Compound, Symmetry, System, Functional, Remark, Effective mass of electrons [m₀]
tetragonal ordered Mg0.5Zn0.5SnO2, "P4/nmm, no. 129", under an applied pressure of 4 GPa, DFT (LDA), -, 0.60
trigonal Zn3S2Te, "P3m1, no. 156", -, DFT-PBEsol, doubtful: the gap is so narrow that the bands may be inverted, 0.11
monoclinic ordered Hf0.5Zr0.5S2, "Pc, no. 7", -, SCAN, -, 0.67
tetragonal ScAgTi2O6, "I-42m, no. 121", -, DFT-PBE, doubtful, 1.48
Ta3VO10, Pm, -, DFT (LDA), doubtful, 2.57
orthorhombic GaAl2P3, "C222, no. 21", "biaxial ε∥ = -3%, (010) plane", DFT-PBEsol, doubtful, 0.34
monoclinic ordered Ge0.5Si2.5N4, "Pm, no. 6", "biaxial ε∥ = -2.4%, (001) plane", DFT-PBE, doubtful, 0.79
rhombohedral ScBO3, "R-3c, no. 167", lattice fixed to that of AlBO3, BLYP, -, 1.11
cubic Sr3PCl3, "Pm-3m, no. 221", -, DFT-r2SCAN, -, 0.43
rhombohedral perovskite BiAlO3, -, "ε_[0001] = -1.2%, uniaxial", GLLB-SC, -, 0.43
rhombohedral NaAsNBr, "R3m, no. 160", lattice fixed to that of NaAsNCl, DFT-PBEsol, -, 0.50
YInGa2O6, R3, -, DFT-PBE, -, 0.27